Computed values

| Formula | Symmetry | Theory | net magnetization [μB per atom] |
|---|---|---|---|
| Mn7FeO10Cl3 | Fm-3m | r2SCAN+U | 0.9 |